Computed values

Formula, Case, Method, Remark, Minimum energy thermochemically required for the reaction at 0 K [eV]
gas-phase negative ion formation via e⁻ + HC₃N → CHCC⁻ + N, parent molecule: cyanoacetylene, r2SCAN-D4//ωB97X-D3(BJ), not checked against measurements; a ground state's spin is unsure, 6.06
gas-phase dissociative electron attachment e⁻ + GeMeCl3 → GeMeCl2 + Cl⁻, -, PBE0-D3(BJ)//ωB97X-D3(BJ), not checked against measurements, 0.45
dissociative electron capture by gaseous Si(SiH₃)F to form the SiF⁻ anion and neutral SiH₃, -, r2SCAN-D4//ωB97X-D3(BJ), not checked against measurements, 1.21
appearance of Br⁺ from gaseous SbCl₂Br under electron impact (co-products: SbCl₂ + 2 e⁻), -, B2GP-PLYP-D3(BJ)//ωB97X-D3(BJ), not checked against measurements, 14.46
gas-phase dissociative electron attachment e⁻ + AlCl3(SMe2) → AlCl3⁻ + Me2S, -, ωB97M-V//ωB97X-D3(BJ), not checked against measurements, 0.01
gas-phase dissociative ionization e⁻ + SnEt3 → SnEt2 + C2H5⁺ + 2 e⁻, -, B2GP-PLYP-D3(BJ)//ωB97X-D3(BJ), not checked against measurements, 9.56
gas-phase electron-impact dissociative ionization e + TeCl(NH₂) → Te(NH₂)⁺ + Cl + 2e, -, PBE0-D3(BJ)//ωB97X-D3(BJ), not checked against measurements; a ground state's spin is unsure, 10.90
gas-phase electron-impact dissociative ionization MnI(CO) + e⁻ → CO⁺ + MnI + 2e⁻, -, PBE0-D3(BJ)//ωB97X-D3(BJ), not checked against measurements, 14.74